DFT results

Task: estimate the r2SCAN ΔSCF on r2SCAN+rVV10 geometries result for a surface Co atom (bonded to 9 Co, and to O of the adsorbate; 0.1 Å above the adsorbate-free surface's top heavy atom; one of 2 alike) beside intact adsorbed tBuCOOH on bare (0001)-oriented cobalt surface (surface coverage 1.19 nm⁻²) (remark: its lab check passed, but had no case like this; about the mean of a spin-split line).
Answer: core-level Co 2p3/2 binding-energy shift (relative to the substrate's own line) -0.17 eV, initial-state part of the Co 2p3/2 shift (relative to the substrate's own line) -0.20 eV and final-state (screening) part of the Co 2p3/2 shift (relative to the substrate's own line) 0.03 eV